Computed values

We ran r²SCAN on the Σ3 (55-1)/(117)[1-10] asymmetric tilt grain boundary in fcc Cu (T = 0 K, tension along the boundary normal with fixed in-plane cell, bicrystal of 53 sites, 2.5 Å wide at its narrowest, 13 Å boundary separation) (remark: not checked against measurements; the boundary rearranged before its highest stress) and found that its change in the ideal tensile strength from the weaker perfect grain's (that being pulled the same way in its smallest cell) is -32.5 %.